First-principles data

Formula & Theory & Remark & Standard deviation over sites of the Fermi level, counted upwards from the conduction band minimum, at which the ion takes two electrons and parts into a neutral O vacancy and a distant ion (charge +1) [eV] \\
\hline
substitutional fluorine impurity (F_O) in an amorphous oxide of Ga and Zn in the atomic ratio 1:5 & DD-PBE0 & a learned potential made the glass; not checked against measurements & 0.20 \\
substitutional chlorine impurity (Cl_O) in an amorphous oxide of In and Ga in the atomic ratio 1:1 & HISS & a learned potential made the glass; not checked against measurements; the sites that gave a value needn't be typical & 0.44 \\
Cl on O's site in amorphous In-Ga-Zn oxide (In:Ga:Zn = 1:3:6) & HSE06 (relaxed in HSE06) & a learned potential made the glass; not checked against measurements; some of the neutral vacancies are shallow in r2SCAN, and may ionise in a larger cell & 0.35 \\